{"formula": "monoclinic TiNbO₄", "sg": "C2/m", "xc": "DFT (PBEsol)", "lattice parameter a [Å]": 12.09, "b-axis length [Å]": 3.947, "c [Å]": 6.609, "crystal density [g cm⁻³]": 4.515, "mean nearest-neighbour distance [Å]": 1.916, "angle between the a and c axes of the conventional cell [degrees]": 107.3}
{"formula": "monoclinic Ba₂MgAgAl₄", "sg": "C2/m", "case": "uniaxial [010] strain of -1.6%", "xc": "DFT (r2SCAN)", "lattice parameter a [Å]": 12.88, "b-axis length [Å]": 4.465, "c [Å]": 8.118, "crystal density [g cm⁻³]": 3.774, "mean nearest-neighbour distance [Å]": 2.899, "mean ε_trans [%]": 0.420}